{"compound": "diamond cubic Si", "space_group": "Fd-3m", "system": "S on Si's site next to interstitial Ni, in its lowest form at each charge", "method": "r2SCAN", "(+/0) level relative to the valence band maximum [eV]": 0.30, "dε(+1/0)/dP, referenced to the VBM [meV/GPa]": -18, "d[EC − ε(+1/0)]/dP [meV/GPa]": 0}
{"compound": "gas-phase reaction Ir(C5Me5)(CO)2 → Ir(CO)2 + C5Me5", "method": "a collision-limit estimate on r²SCAN-D4//PBE0-D3(BJ)", "remark": "not checked against measurements; spin-orbit coupling is treated only roughly", "log10 of the upper limit to the high-pressure-limit rate constant (s⁻¹) at 200 °C": -22.3, "log10 of the upper limit to the high-pressure-limit rate constant (s⁻¹) at 300 °C": -15.1, "log10 of the upper limit to the high-pressure-limit rate constant (s⁻¹) at 400 °C": -10.0}
{"compound": "ordered Hf0.5Zr0.5O2", "space_group": "Pc", "system": "W on the Hf site paired with Al on the Hf site, polar orthorhombic phase, Hf and Zr in alternate (001) planes, charge -2, spin 3/2, about C1 symmetry, nucleus: Zr with 7 O at 2.04 to 2.24 Å, 3.39 Å from the atom with the most spin", "method": "HSE06", "remark": "not checked against measurements", "quadrupole interaction constant eQV_zz/h for zirconium-91 [MHz]": 16.3, "nuclear quadrupole coupling asymmetry η": 0.74}
{"compound": "alpha-Al2O3", "space_group": "R-3c", "system": "Mo on Al's site, charge +1, spin 1, about C1 symmetry, nucleus: Mo with 6 O at 1.94 to 2.05 Å, part of the defect and with the most spin", "method": "HSE06", "remark": "not checked against measurements", "eQV_zz/h for ⁹⁵Mo [MHz]": -9.08, "nuclear quadrupole coupling asymmetry η": 0.56}